compound	space group	system	theory	remark	E$_{form}$ [eV per atom]	experimental value
MoNbSi$_{8}$W$_{2}$	Cmmm, no. 65	-	r2SCAN	doubtful: it includes the strain energy of another functional's geometry	-0.37	-
In3NPAs	P3m1	-	MACE-MPA-0 (machine-learned potential)	-	0.01	-
AlAs$_{6}$Ga$_{2}$In$_{3}$	P3m1, no. 156	-	PET-MAD-S 1.6 (machine-learned potential)	-	-0.41	-
AlSiGeTaO8	I-4m2	-	PBE	doubtful: it includes the strain energy of another functional's geometry	-2.40	-
AlIn<sub>2</sub>GaO<sub>6</sub>	R3	-	PBEsol	-	-2.07	-
Ge$_{5}$SiSn$_{2}$	Pm, no. 6	-	PBEsol	-	0.06	-
FeInS$_{4}$Sc	Imma, no. 74	-	MACE-MPA-0 (machine-learned potential)	-	-0.90	-
GeSe$_{6}$Sn$_{2}$	C2/m, no. 12	2D sheet, 1 layer	rev-vdW-DF2	-	-0.18	-
PdS$_{3}$Se$_{3}$Ta$_{2}$	-	2D sheet	PBE	-	-0.76	-
Ge$_{4}$NiRu	R-3m, no. 166	-	PBEsol	-	-0.17	-
TaSSe	P21/m	-	PET-MAD-S 1.6 (machine-learned potential)	doubtful: it includes the strain energy of another functional's geometry	-1.04	-
Al$_{2}$InN$_{3}$	Cm, no. 8	-	PBE	doubtful: it includes the strain energy of another functional's geometry	-0.85	-
O$_{6}$Sr$_{2}$TiZr	Fm-3m, no. 225	-	WC	-	-3.30	-
TaVN2	P-6	-	PBE	-	-1.07	-
HfSeTe	P3m1, no. 156	-	rev-vdW-DF2	-	-1.19	-
Al$_{3}$As$_{5}$GaIn	Imm2, no. 44	-	PBE+D3(BJ)	doubtful: it includes the strain energy of another functional's geometry	-0.33	-
LaO$_{6}$Sc$_{2}$Y	I-42m, no. 121	-	vdW-DF-cx	doubtful: it includes the strain energy of another functional's geometry	-3.74	-
Al$_{2}$CoNi	Pmma, no. 51	-	r2SCAN	doubtful: it includes the strain energy of another functional's geometry	-0.61	-
Cu$_{3}$Zn	Pmmm, no. 47	-	PBEsol	-	-0.05	Cu3Zn (phase not stated): formation enthalpy = -30.1 kJ/mol (298 K)
Ga2AlSb3	P3m1	-	PBE	doubtful: it includes the strain energy of another functional's geometry	-0.15	-
Br$_{2}$Pb	P-3m1, no. 164	-	MACE-MPA-0 (machine-learned potential)	doubtful: it includes the strain energy of another functional's geometry	-1.08	Br2Pb (Pnma): formation enthalpy = -277.4 kJ/mol (298 K)
Cs2Pb2I5Br	I4/mmm	-	PBE	-	-1.18	-
AlAs$_{4}$BGa$_{2}$	Pm, no. 6	-	PET-MAD-S 1.6 (machine-learned potential)	-	-0.29	-
In$_{3}$SSe$_{2}$	Cm, no. 8	2D sheet, 1 layer	rev-vdW-DF2	-	-0.46	-
Pb$_{5}$S$_{2}$Se$_{3}$	I4/mmm, no. 139	-	PBE	doubtful: it includes the strain energy of another functional's geometry	-0.55	-
MoSi$_{8}$TiZr$_{2}$	P2, no. 3	-	r2SCAN	doubtful: it includes the strain energy of another functional's geometry	-0.47	-
InBP2	R3m	-	PBE	-	0.15	-
AlCdInO$_{4}$	R3m, no. 160	-	PBE	doubtful: it includes the strain energy of another functional's geometry	-1.86	-
Hf$_{5}$N$_{6}$Zr	C2/m, no. 12	-	PBEsol	doubtful: it includes the strain energy of another functional's geometry	-2.16	-
AlCuNi	I4mm, no. 107	-	PBEsol	-	-0.35	-
YFe3	R-3m	-	LAK	doubtful: it includes the strain energy of another functional's geometry	0.12	-
TeZn	P6$_{4}$22, no. 181	-	PBE+D3(BJ)	doubtful: it includes the strain energy of another functional's geometry	-0.28	TeZn (F-43m): formation enthalpy = -119.3 kJ/mol (298 K)